Calculated properties

[SevenNet-0 (machine-learned potential)] BrHOSr (P63mc, no. 186): K0 = 32 GPa
[PET-OMat-S (machine-learned potential)] N4TaZr4 (I4/m, no. 87): cell volume per atom = 13.1 Å^3/atom
[PBEsol] Au2HgSc3 (P4/mmm, no. 123) (remark: without LO-TO splitting): highest Γ-point phonon frequency = 235 cm-1
[HSE06] InLuSr2Te4 (P2/m, no. 10), at 1 GPa: calculated E_gap = 0.25 eV